PET-OMAD-S+D3(BJ) (machine-learned potential) run on WS2 in P63/mmc, Te substituting for S, 1 in 16 finished: ΔE_sub = 1.65 eV
SevenNet-0 (machine-learned potential) run on hexagonal LiO in P63/mmc, P substituting for O, 1 in 16 finished: ΔE_sub = 3.34 eV
PBE+D4 run on AlGa₅N₃P₃ in P3m1, no. 156, O_N defect (next to 3 Al and 1 Ga), on 1 of 9 sublattice sites (remark: doubtful: it includes the strain energy of another functional's geometry) finished: ΔE_sub = -1.54 eV
SevenNet-0 (machine-learned potential) run on cubic TiSrO₃, Ba_Sr defect, on 1 of 8 sublattice sites finished: ΔE_sub = 0.34 eV
PBE+D3(BJ) run on kesterite SnZnCu₂Se₄, Al_Sn defect, on 1 of 4 sublattice sites (remark: doubtful: it includes the strain energy of another functional's geometry) finished: ΔE_sub = -1.12 eV
PBEsol run on TiHfSi₂ in Pmn2₁, no. 31, As_Si defect (next to 3 Hf, 2 Si and 4 Ti), on 1 of 16 sublattice sites finished: ΔE_sub = 0.35 eV
SevenNet-0 (machine-learned potential) run on Se in P3₁21, no. 152, Sb_Se defect, doped at 1 in 27, biaxially strained by -1% in the (0001) plane (remark: doubtful: it relaxed to a cell whose proportions differ from the given one's by over 8%) finished: ΔE_sub = -0.52 eV
PBE run on GaS, As_S defect in a sheet, on 1 of 18 sublattice sites (remark: doubtful: it includes the strain energy of another functional's geometry) finished: ΔE_sub = 1.98 eV
optB88-vdW run on TaHfSe₄ in P-3m1, no. 164, As_Se defect (next to 3 Hf), on 1 of 16 sublattice sites finished: ΔE_sub = 1.77 eV
PBEsol run on CdPbSTe in R3m, Bi substituting for Pb, 1 in 7 (remark: doubtful) finished: ΔE_sub = 0.43 eV
PBE run on Cd2Zn2Se3Te in Pmm2, Sb substituting for Se (site 2 of 2), 1 in 12 finished: ΔE_sub = 2.18 eV
LAK run on hexagonal ReB₂, C_B defect, on 1 of 16 sublattice sites (remark: doubtful: it includes the strain energy of another functional's geometry) finished: ΔE_sub = 1.60 eV
PET-OMat-S (machine-learned potential) run on CuNiS2 in P3m1, Zn substituting for Ni (site 3 of 3), 1 in 9 finished: ΔE_sub = -0.20 eV
PBEsol run on PdPt₃Ge₂Si₂ in Pm, no. 6, Ga_Si defect (8-fold site), on 1 of 8 sublattice sites finished: ΔE_sub = -0.18 eV
LDA run on ZrSiC₂ in P3m1, no. 156, B_C defect (site 2 of 6), on 1 of 24 sublattice sites (remark: doubtful: it includes the strain energy of another functional's geometry) finished: ΔE_sub = 1.23 eV
LDA run on Ta₂Si in I4/mcm, no. 140, As_Si defect, on 1 of 8 sublattice sites finished: ΔE_sub = 0.82 eV